{"formula": "the intermediate in the aqueous cleavage of the Si-C bond of Si(OH)2F-CH3 (a cluster model of a low-k organosilicate) by water (helped by ethylenediamine)", "case": "3 further explicit waters, etchant at 1 mol/L, associative path; at this point: adduct", "xc": "ωB97M-V/SMD//B3LYP-D4", "Wiberg bond index of the Si–C bond to the leaving group": 0.76, "IAO charge on the central Si atom [e]": 1.80, "q_IAO(leaving C) [e]": -0.92}